DFT results

| Compound | System | Method | Remark | 0 K thermochemical threshold energy [eV] |
|---|---|---|---|---|
| electron-induced dipolar dissociation of gaseous CuClBr into Cl⁻ and CuBr⁺ | - | PBE0-D3(BJ)//ωB97X-D3(BJ) | not checked against measurements | 8.70 |
| gas-phase dissociative electron attachment e⁻ + TiCl2(NMe2)2 → TiCl(NMe2)2 + Cl⁻ | - | r2SCAN-D4//ωB97X-D3(BJ) | not checked against measurements | 1.17 |
| gas-phase dissociative electron attachment e⁻ + dmbd → CH3C(CH2)C(CH)CH3 + H⁻ | parent molecule: 2,3-dimethyl-1,3-butadiene | ωB97M-V//ωB97X-D3(BJ) | not checked against measurements | 4.00 |
| the gas-phase dissociative ionization e⁻ + C2H6 → C2H5⁺ + H + 2 e⁻ | parent molecule: ethane | CCSD(T)//ωB97X-D3(BJ) | - | 12.37 |
| electron-induced loss of a singly charged chlorine cation from gas-phase AlCl(SH) leaving neutral Al(SH) and 2 free electrons | - | B2GP-PLYP-D3(BJ)//ωB97X-D3(BJ) | not checked against measurements | 16.19 |
| dissociative electron capture by gaseous Se(SiH3)Cl to give Se(SiH3)⁻ and atomic chlorine | - | B2GP-PLYP-D3(BJ)//ωB97X-D3(BJ) | not checked against measurements | -0.11 |
| dissociative electron attachment to gas-phase Pt(CO)2(NH3) producing Pt(CO)(NH3)⁻ and CO | - | PBE0-D3(BJ)//ωB97X-D3(BJ) | not checked against measurements | 0.30 |
| dissociative electron capture by gaseous SbCl2(NCO) to give SbCl(NCO)⁻ and atomic chlorine | - | B2GP-PLYP-D3(BJ)//ωB97X-D3(BJ) | not checked against measurements | 1.42 |